Simulation summary

PBE gives HfZrSi2O8 [I-4m2] (+1% uniaxial strain along [001]) a strain energy of 1.102 meV per atom and a tension-positive uniaxial stress of 3.348 GPa.

r2SCAN predicts that Sn3Ge3N8 [C2] (+1% uniaxial strain along [100]) has a strain energy of 0.635 meV per atom and a tension-positive uniaxial stress of 1.836 GPa.

PBEsol gives CdMgSSe [P3m1] (+1.5% biaxial strain in the (0001) plane) a strain energy of 2.914 meV per atom and an average in-plane stress (tensile positive) of 1.242 GPa.

PBE gives Pb3Ti2SnO9 [Pm] (-1.6% uniaxial strain along [010]) a strain energy of 1.286 meV per atom and a tension-positive uniaxial stress of -1.736 GPa.